{"compound": "K2Np2VS6", "space_group": "C2/m", "method": "r²SCAN+rVV10", "average Bader volume of K [Å^3]": 21.6, "average Bader volume of Np [Å^3]": 19.1, "average Bader volume of V [Å^3]": 11.3, "average Bader volume of S [Å^3]": 31.3}
{"compound": "Na2ZnSi2S6", "space_group": "Cc", "method": "r2SCAN", "average Bader volume of Na [Å^3]": 10.4, "average Bader volume of Zn [Å^3]": 13.0, "average Bader volume of Si [Å^3]": 5.7, "average Bader volume of S [Å^3]": 33.4}
{"compound": "Ca2HgCl6", "space_group": "C2/m", "method": "r²SCAN+rVV10", "average Bader volume of Ca [Å^3]": 13.1, "average Bader volume of Hg [Å^3]": 20.1, "average Bader volume of Cl [Å^3]": 32.3}
{"compound": "Nd7MnBr12", "space_group": "R-3", "method": "r²SCAN+rVV10", "average Bader volume of Nd [Å^3]": 21.9, "average Bader volume of Mn [Å^3]": 33.0, "average Bader volume of Br [Å^3]": 39.7}
{"compound": "BaAg2Se2", "space_group": "P-3m1", "method": "r²SCAN+rVV10", "average Bader volume of Ag [Å^3]": 22.4, "average Bader volume of Ba [Å^3]": 26.3, "average Bader volume of Se [Å^3]": 29.9}
{"compound": "La2YScO", "space_group": "P4/mmm", "method": "r²SCAN+rVV10", "average Bader volume of La [Å^3]": 30.3, "average Bader volume of Y [Å^3]": 24.4, "average Bader volume of Sc [Å^3]": 29.1, "average Bader volume of O [Å^3]": 12.9}
{"compound": "RbIn4", "space_group": "I4/mmm", "method": "r2SCAN", "average Bader volume of Rb [Å^3]": 27.7, "average Bader volume of In [Å^3]": 31.8}
{"compound": "Sn6Br5Cl7", "space_group": "Amm2", "method": "r²SCAN+rVV10", "average Bader volume of Sn [Å^3]": 23.6, "average Bader volume of Br [Å^3]": 40.7, "average Bader volume of Cl [Å^3]": 34.1}
{"compound": "Ba2SrAs4", "space_group": "Fdd2", "method": "r²SCAN+rVV10", "average Bader volume of Ba [Å^3]": 28.3, "average Bader volume of Sr [Å^3]": 21.2, "average Bader volume of As [Å^3]": 35.5}
{"compound": "Y3ScO", "space_group": "Pm-3m", "method": "r2SCAN", "average Bader volume of Y [Å^3]": 25.0, "average Bader volume of Sc [Å^3]": 28.5, "average Bader volume of O [Å^3]": 13.8}
{"compound": "C8H14N4O6P2", "space_group": "P-1", "method": "r²SCAN+rVV10", "average Bader volume of C [Å^3]": 10.3, "average Bader volume of H [Å^3]": 4.4, "average Bader volume of P [Å^3]": 3.4, "average Bader volume of O [Å^3]": 17.7, "average Bader volume of N [Å^3]": 12.3}
{"compound": "Cu5Zn4Te3O18", "space_group": "C2/c", "method": "r²SCAN+U", "average Bader volume of Cu [Å^3]": 9.4, "average Bader volume of Zn [Å^3]": 9.8, "average Bader volume of Te [Å^3]": 8.6, "average Bader volume of O [Å^3]": 12.4}
{"compound": "LiSb2F7", "space_group": "Pnma", "method": "r²SCAN+rVV10", "average Bader volume of Li [Å^3]": 3.0, "average Bader volume of Sb [Å^3]": 18.2, "average Bader volume of F [Å^3]": 14.5}
{"compound": "Ca3Au4P2", "space_group": "C2/m", "method": "r2SCAN", "average Bader volume of Ca [Å^3]": 13.4, "average Bader volume of Au [Å^3]": 26.4, "average Bader volume of P [Å^3]": 23.3}
{"compound": "Y2HfAl9", "space_group": "P4/mmm", "method": "r2SCAN", "average Bader volume of Y [Å^3]": 15.5, "average Bader volume of Hf [Å^3]": 17.4, "average Bader volume of Al [Å^3]": 19.0}
{"compound": "BaAu2GeS4", "space_group": "C222_1", "method": "r2SCAN", "average Bader volume of Ba [Å^3]": 28.0, "average Bader volume of Au [Å^3]": 25.6, "average Bader volume of Ge [Å^3]": 13.0, "average Bader volume of S [Å^3]": 26.8}
{"compound": "CaCu2Si8O20", "space_group": "P-42_1c", "method": "r2SCAN", "average Bader volume of Ca [Å^3]": 11.7, "average Bader volume of Cu [Å^3]": 11.7, "average Bader volume of Si [Å^3]": 2.7, "average Bader volume of O [Å^3]": 16.7}
{"compound": "BaAg4Au8", "space_group": "I4/mmm", "method": "r2SCAN", "average Bader volume of Ba [Å^3]": 23.7, "average Bader volume of Ag [Å^3]": 16.2, "average Bader volume of Au [Å^3]": 20.9}
{"compound": "Sr2RhO4", "space_group": "I4/mmm", "method": "r2SCAN", "average Bader volume of Sr [Å^3]": 16.3, "average Bader volume of Rh [Å^3]": 10.2, "average Bader volume of O [Å^3]": 13.2}
{"compound": "BiNiIn2O6", "space_group": "R3", "method": "r²SCAN+U", "average Bader volume of Bi [Å^3]": 15.6, "average Bader volume of Ni [Å^3]": 9.4, "average Bader volume of In [Å^3]": 12.1, "average Bader volume of O [Å^3]": 13.0}
{"compound": "Zr3Co2Si4", "space_group": "C2/m", "method": "r2SCAN", "average Bader volume of Zr [Å^3]": 13.9, "average Bader volume of Co [Å^3]": 13.7, "average Bader volume of Si [Å^3]": 17.2}
{"compound": "CaFe4(PO4)4", "space_group": "P-1", "method": "r²SCAN+U", "average Bader volume of Ca [Å^3]": 12.5, "average Bader volume of Fe [Å^3]": 10.6, "average Bader volume of P [Å^3]": 2.8, "average Bader volume of O [Å^3]": 16.7}
{"compound": "CuAu3", "space_group": "I4/mmm", "method": "r2SCAN", "average Bader volume of Cu [Å^3]": 11.4, "average Bader volume of Au [Å^3]": 17.7}
{"compound": "ZrIrPtIn", "space_group": "I-4m2", "method": "r2SCAN", "average Bader volume of Zr [Å^3]": 12.4, "average Bader volume of Ir [Å^3]": 21.2, "average Bader volume of Pt [Å^3]": 20.6, "average Bader volume of In [Å^3]": 15.2}
{"compound": "ZrNbAl2", "space_group": "P4/mmm", "method": "r2SCAN", "average Bader volume of Zr [Å^3]": 15.7, "average Bader volume of Nb [Å^3]": 20.1, "average Bader volume of Al [Å^3]": 17.9}
{"compound": "CaNi2(PO4)2", "space_group": "R-3", "method": "r²SCAN+U", "average Bader volume of Ca [Å^3]": 13.1, "average Bader volume of Ni [Å^3]": 8.2, "average Bader volume of P [Å^3]": 2.8, "average Bader volume of O [Å^3]": 12.9}
{"compound": "CuGaF5", "space_group": "Immm", "method": "r²SCAN+U", "average Bader volume of Cu [Å^3]": 9.7, "average Bader volume of Ga [Å^3]": 6.2, "average Bader volume of F [Å^3]": 14.0}
{"compound": "Sc2Ru2Al", "space_group": "Immm", "method": "r2SCAN", "average Bader volume of Sc [Å^3]": 11.2, "average Bader volume of Ru [Å^3]": 27.6, "average Bader volume of Al [Å^3]": 10.2}
{"compound": "Ba2PtNpO6", "space_group": "C2/m", "method": "r²SCAN+U", "average Bader volume of Ba [Å^3]": 23.6, "average Bader volume of Pt [Å^3]": 19.9, "average Bader volume of Np [Å^3]": 14.1, "average Bader volume of O [Å^3]": 13.7}
{"compound": "BaIn2CrF8", "space_group": "P-1", "method": "r²SCAN+U", "average Bader volume of Ba [Å^3]": 23.6, "average Bader volume of In [Å^3]": 16.7, "average Bader volume of Cr [Å^3]": 13.4, "average Bader volume of F [Å^3]": 15.4}
{"compound": "La3Si5", "space_group": "P-62c", "method": "r2SCAN", "average Bader volume of La [Å^3]": 23.3, "average Bader volume of Si [Å^3]": 23.8}
{"compound": "Ca2IrGe2", "space_group": "P4/mbm", "method": "r2SCAN", "average Bader volume of Ca [Å^3]": 13.5, "average Bader volume of Ir [Å^3]": 28.8, "average Bader volume of Ge [Å^3]": 22.8}